Simulation summary

r2SCAN gives Rh₄AuMg₃ intermetallic (#141) a formation energy of -0.32 eV/atom.
WC predicts that Ag₂ZnAsSeS₃ (#9) has a near-Fermi-level density of states (DOS, window half-width ≈ 0.4 eV) of 0.336 states/eV per atom.
PBEsol gives calcium cobalt copper silicide (CaCoCuSi₂) (#119) a cell volume per atom of 15.1 Å³/atom.
HSE12s predicts that MgAg2Mn2O6 (R-3) has a largest on-site spin moment of 3.170 μ_B.
LDA gives PbPtO3 (Cmcm) (remark: doubtful: the gap is so narrow that the bands may be inverted) a directional harmonic mean hole mass ⟨1/m_h*⟩⁻¹ of 0.760 m0.
PBEsol predicts that titanium vanadium chromium nitride (TiV₂CrN₄) (#74) (Imma chemical order, 46% hetero-pairs) has a net magnetization of 0.29 μB per atom.
HSE06 gives Zn7MgSe7Te (P3m1) a calculated smallest direct gap of 1.464 eV.
MACE-MPA-0 (machine-learned potential) gives titanium indium phosphide (Ti₄InP₃) (#194) a stiffness matrix element C44 of 92.59 GPa, a VRH Poisson's ratio of 0.260, a polycrystalline longitudinal sound velocity of 6.199 km/s, a transverse sound velocity v_t of the polycrystalline aggregate of 3.533 km/s and a Debye temperature Θ_D from the average sound velocity of 459.7 K.
PBEsol predicts that Ta₃WCo₈ intermetallic (#160) (ferromagnetic) has an a-axis lattice constant of 4.688 Å, a unit-cell edge length c of 22.96 Å, a volumetric mass density of 13.65 g/cm³ and a mean NN distance of 2.457 Å.
PBEsol predicts that barium chromium vanadium oxide (BaCrV₂O₈) (#164) has a cell volume per atom of 14.9 Å³/atom.
LDA gives Pb5SnSe3S3 (P4/mmm) a cell volume per atom of 25.6 Å³/atom.
rev-vdW-DF2 predicts that C₃Se₈ (#2) has an average electron effective mass of 1.46 m0.
SevenNet-0 (machine-learned potential) predicts that Pt₂Ni₂AgRu₃ intermetallic (#107) (remark: without LO-TO splitting) has a highest Γ-point phonon frequency of 246 cm⁻¹.
r2SCAN predicts that YPt₂Al intermetallic (#194) has a bulk modulus K of 138 GPa.
r2SCAN gives Fr2NaLiSe2 (P-4m2) a calculated electronic band gap of 2.38 eV.
r2SCAN predicts that LaCoSn₄ intermetallic (#63) (constrained to the LaCoIn₄ lattice) has a mean NN distance of 2.739 Å and an average Sn-site bond length (first coordination sphere) of 3.079 Å.
r2SCAN+SOC gives tantalum titanium molybdenum silicide (Ta₂TiMoSi₄) (#25) (ε_[010] = -0.5%, uniaxial) a calculated electronic band gap of 0.00 eV.
r2SCAN predicts that Ir₇Ga₃ intermetallic (#12) (constrained to the Co₇Ga₃ lattice) (remark: doubtful: a control may not isolate what it is meant to, or may not be quite as described) has a near-Fermi-level density of states (DOS, window half-width ≈ 0.2 eV) of 0.483 states/eV per atom.
r2SCAN+rVV10 gives lutetium molybdenum nitride (LuMoN₂) (#166) a calculated electronic band gap of 0.00 eV.
HSE06 predicts that Zr₂Fe₃Ni intermetallic (#166) (remark: not the ground state) has a calculated electronic band gap of 0.00 eV.
LDA gives Fe₂Co₃Ga intermetallic (#12) a near-Fermi-level density of states (DOS, window half-width ≈ 0.2 eV) of 0.877 states/eV per atom, a spin polarization near E_F of -50.12 % and a largest on-site spin moment of 2.444 μ_B.
PBEsol predicts that lead cadmium fluoride (PbCdF₄) (#12) (constrained to the PbCuF₄ lattice) has a directional harmonic mean hole mass ⟨1/m_h*⟩⁻¹ of 3.773 m0, a VRH shear modulus G of 18.09 GPa, an isotropic Young's modulus in the Voigt–Reuss–Hill (VRH) scheme of 49.01 GPa, a VRH Poisson's ratio of 0.354 and a polycrystalline longitudinal sound velocity of 3.336 km/s.
r2SCAN gives CdAl₄Sb₄Se (#160) (uniaxial ε_[11-20] = +2.4%, ε_⊥ = 0) an average electron effective mass of 0.13 m0.
r2SCAN gives magnesium copper mercury phosphide (Mg₃Cu₂Hg₂P₄) (#164) a cell volume per atom of 17.7 Å³/atom.
r2SCAN predicts that Hf4Pt4AlInSb2 (I-4) has a calculated smallest direct gap of 1.073 eV.
PET-MAD-S 1.6 (machine-learned potential) predicts that Zr₂Au₄Ga₃ intermetallic (#12) has a formation energy of -0.43 eV/atom.
WC predicts that manganese tin chloride (MnSnCl₆) (#149) (remark: not the ground state) has a formation energy of -0.94 eV/atom.
r2SCAN predicts that In3Ga4P3Sb4 (R3m) (+2.25% uniaxial strain along [0001], other dimensions held) has a mean NN distance of 2.584 Å, a minimum first-shell coordination distance d_min of P of 2.396 Å and a largest P–ligand distance in the first coordination shell of 2.606 Å.
PBEsol predicts that Pt₄FeZn₃ intermetallic (#139) has a cell volume per atom of 13.9 Å³/atom.
HSEsol gives manganese chromium fluoride (MnCrF₅) (#15) a calculated electronic band gap of 3.61 eV.
HSE06+D3(BJ) gives Sc3TeS2 (P-3m1) a calculated electronic band gap of 0.00 eV.
mBJ gives K₂BaMnV₂O₈ (#164) ((11-20) plane strained biaxially by +2%, remaining dimensions unchanged) a largest on-site spin moment of 4.487 μ_B.